intermetallic FePtNi in P3m1, no. 156, under biaxial strain of -0.5% in the (0001) plane by MACE-MPA-0 (machine-learned potential) => volume 13.2 Å³/atom
Li2MnFeF7 (lithium manganese iron fluoride) in Imm2, no. 44 by PBE+U => lattice constant a 7.672 Å, lattice constant b 10.85 Å, lattice constant c 6.998 Å
ordered Si0.5Ge0.5 in Cm, no. 8, +3% axial strain along [100] at fixed cross-section by GGA-PBEsol => uniaxial stress, positive in tension 4.827 GPa
KRbY2Cd2As4 in Cm, +3% biaxial strain in the (001) plane by GGA-PBE => mean electron effective mass 0.35 m_e
In2GaAl3P6 in P-4m2, -1% biaxial strain in the (110) plane by r²SCAN (remark: doubtful) => mean electron effective mass 0.35 m_e
GeSiO4 in P21/c, +0.75% uniaxial strain along [001] by GGA-PBEsol => calculated smallest direct gap 2.950 eV
hexagonal-diamond Ge in P63/mmc, +1.2% biaxial strain in the (0001) plane by DFT-LDA => energy relative to the unstrained cell 3.455 meV/atom, mean in-plane stress, positive in tension 2.087 GPa
AgSbTe2 in R-3m by RPBE => density of states within about 0.2 eV of the Fermi level 0.268 states/eV per atom, mean Fermi velocity 6.892 10⁵ m/s